Simulation summary

Electrons in Ag2MgSnTe4 [I-42m] was studied in HSE06 + SOC, where its max. power factor/τ (T = 300 K) equals 4.3 ×10¹⁰ W/(m K² s), its max. power factor/τ (T = 600 K) equals 13 ×10¹⁰ W/(m K² s) and its max. power factor/τ (T = 900 K) equals 23 ×10¹⁰ W/(m K² s).
Within r2SCAN + SOC, holes in Zn2SeS [P-4m2] is found to have a max. power factor/τ (T = 300 K) of 9.9 ×10¹⁰ W/(m K² s), a max. power factor/τ (T = 600 K) of 36 ×10¹⁰ W/(m K² s) and a max. power factor/τ (T = 900 K) of 70 ×10¹⁰ W/(m K² s).
Electrons in Ba3CaBi2O9 [P-3m1] was studied in r2SCAN + SOC (remark: The undoped crystal's own electrons and holes change the coefficient by 10 μV/K or more up to 10¹⁸ per cm³ at 600 K and up to 10¹⁹ at 900 K, and the second set's often at heavier doping and lower temperature too. Those values hang on the gap, and on giving electrons and holes the same relaxation time. r2SCAN usually makes a gap too narrow. HSE06 gives these bands a gap of 1.38 eV), where its max. power factor/τ (T = 300 K) equals 2.0 ×10¹⁰ W/(m K² s), its max. power factor/τ (T = 600 K) equals 5.4 ×10¹⁰ W/(m K² s) and its max. power factor/τ (T = 900 K) equals 9.8 ×10¹⁰ W/(m K² s).
Electrons in BaSn [Cmcm] was studied in r2SCAN + SOC (remark: The undoped crystal's own electrons and holes change the coefficient by 10 μV/K or more up to 10²¹ per cm³ at 300 K, up to 10²¹ at 600 K and up to 10²¹ at 900 K, and the second set's often at heavier doping and lower temperature too. Those values hang on the overlap, and on giving electrons and holes the same relaxation time. r2SCAN can close a real gap. HSE06 gives these bands no gap), where its max. power factor/τ (T = 300 K) equals 1.8 ×10¹⁰ W/(m K² s), its max. power factor/τ (T = 600 K) equals 8.8 ×10¹⁰ W/(m K² s) and its max. power factor/τ (T = 900 K) equals 15 ×10¹⁰ W/(m K² s).
Within HSE06 + SOC, holes in BaCdSbF [P4/nmm] is found to have a max. power factor/τ (T = 300 K) of 5.3 ×10¹⁰ W/(m K² s), a max. power factor/τ (T = 600 K) of 16 ×10¹⁰ W/(m K² s) and a max. power factor/τ (T = 900 K) of 30 ×10¹⁰ W/(m K² s).
Within r2SCAN + SOC, electrons in RbGaCl4 (rubidium gallium tetrachloride) [Pnma] is found to have a maximum power factor per unit relaxation time (PF/τ) for Seebeck magnitudes ≥ 100 μV/K at 300 K of 3.2 ×10¹⁰ W/(m K² s) and a maximum power factor per unit relaxation time (PF/τ) for Seebeck magnitudes ≥ 100 μV/K at 600 K of 12 ×10¹⁰ W/(m K² s).
Within HSE06 + SOC, electrons in BaBiBS4 [C2/m] is found to have a max. power factor/τ (T = 300 K) of 24 ×10¹⁰ W/(m K² s), a max. power factor/τ (T = 600 K) of 47 ×10¹⁰ W/(m K² s) and a max. power factor/τ (T = 900 K) of 61 ×10¹⁰ W/(m K² s).
Within HSE06 + SOC, electrons in wurtz-stannite AgCd2GaSe4 is found to have a max. power factor/τ (T = 300 K) of 1.4 ×10¹⁰ W/(m K² s), a max. power factor/τ (T = 600 K) of 3.7 ×10¹⁰ W/(m K² s) and a max. power factor/τ (T = 900 K) of 6.7 ×10¹⁰ W/(m K² s).
Holes in chalcopyrite cadmium tin diphosphide [I-42d] was studied in r2SCAN + SOC (remark: The undoped crystal's own electrons and holes change the coefficient by 10 μV/K or more up to 10¹⁸ per cm³ at 900 K, and the second set's often at heavier doping and lower temperature too. Those values hang on the gap, and on giving electrons and holes the same relaxation time. r2SCAN usually makes a gap too narrow. HSE06 gives these bands a gap of 1.24 eV), where its max. power factor/τ (T = 300 K) equals 12 ×10¹⁰ W/(m K² s), its max. power factor/τ (T = 600 K) equals 39 ×10¹⁰ W/(m K² s) and its max. power factor/τ (T = 900 K) equals 69 ×10¹⁰ W/(m K² s).
Within HSE06 + SOC, electrons in NASICON-type CdZr4(PO4)6 (remark: The electrons are so heavy that they may hop rather than move in bands, which the calculation assumes) is found to have a max. power factor/τ (T = 300 K) of 0.69 ×10¹⁰ W/(m K² s), a max. power factor/τ (T = 600 K) of 0.38 ×10¹⁰ W/(m K² s) and a max. power factor/τ (T = 900 K) of 0.48 ×10¹⁰ W/(m K² s).
Holes in RbH5P2O8 [C2/c] was studied in HSE06 + SOC (remark: The holes are so heavy that they may hop rather than move in bands, which the calculation assumes), where its max. power factor/τ (T = 300 K) equals 5.4 ×10¹⁰ W/(m K² s), its max. power factor/τ (T = 600 K) equals 5.3 ×10¹⁰ W/(m K² s) and its max. power factor/τ (T = 900 K) equals 5.4 ×10¹⁰ W/(m K² s).
Within r2SCAN + SOC, holes in RbF·H2O [Pnma] (remark: The holes are so heavy that they may hop rather than move in bands, which the calculation assumes) is found to have a max. power factor/τ (T = 300 K) of 7.1 ×10¹⁰ W/(m K² s), a max. power factor/τ (T = 600 K) of 7.1 ×10¹⁰ W/(m K² s) and a max. power factor/τ (T = 900 K) of 6.1 ×10¹⁰ W/(m K² s).
Within HSE06 + SOC, electrons in Sr6HfO8 [Fm-3m] is found to have a max. power factor/τ (T = 300 K) of 7.6 ×10¹⁰ W/(m K² s), a max. power factor/τ (T = 600 K) of 26 ×10¹⁰ W/(m K² s) and a max. power factor/τ (T = 900 K) of 49 ×10¹⁰ W/(m K² s).
Within r2SCAN + SOC, holes in Sr2MgP2 [Cmc21] is found to have a max. power factor/τ (T = 300 K) of 8.0 ×10¹⁰ W/(m K² s), a max. power factor/τ (T = 600 K) of 22 ×10¹⁰ W/(m K² s) and a max. power factor/τ (T = 900 K) of 33 ×10¹⁰ W/(m K² s).
Electrons in monoclinic gallium sesquioxide was studied in HSE06 + SOC, where its max. power factor/τ (T = 300 K) equals 2.2 ×10¹⁰ W/(m K² s), its max. power factor/τ (T = 600 K) equals 6.0 ×10¹⁰ W/(m K² s) and its max. power factor/τ (T = 900 K) equals 11 ×10¹⁰ W/(m K² s).
Electrons in BaZrGe2O7 [C2] was studied in r2SCAN + SOC, where its maximum power factor per unit relaxation time (PF/τ) for Seebeck magnitudes ≥ 100 μV/K at 300 K equals 2.9 ×10¹⁰ W/(m K² s) and its maximum power factor per unit relaxation time (PF/τ) for Seebeck magnitudes ≥ 100 μV/K at 600 K equals 7.6 ×10¹⁰ W/(m K² s).